First-principles data

Within PBEsol on HSE06 geometries, Si on Hf's site next to interstitial H in monoclinic HfO2 (P21/c) (charge 0, spin 1/2, about C1 symmetry, nucleus: Si with 3 O at 1.64 to 1.67 Å, part of the defect and with the most spin) (remark: this charge is never the stable one) is found to have a net spin on the atom (in its Voronoi cell) of 0.354 electrons.